First-principles data

## H interstitial near the m-ZrO2(001)/a-SiO2 interface, 0.7 Å from interface 1 in a-SiO2, bonded to 1 O for q = +1 and to 1 Si for q = -1
DFT-HSE06 results
remark: one site in one model; shallow levels aren't counted; its depth differs with its charge
stable charge with the Fermi level at the VBM of monoclinic ZrO2: 1 e
stable charge with the Fermi level at the CBM of monoclinic ZrO2: -1 e